Computed values

Task: estimate the r2SCAN+rVV10 with HSE06 band edges result for a Bi (0001) coating on rutile-structured SnO2 (110).
Answer: electron injection barrier -0.47 eV

Q: What does r2SCAN+rVV10 with HSE06 band edges give for tetragonal YSi2 (001)/MgRh2O4 (100) (remark: this method failed a lab check: a barrier's change between two metals on one substrate)?
A: The electron injection barrier is 2.05 eV and the hole injection barrier is 1.07 eV.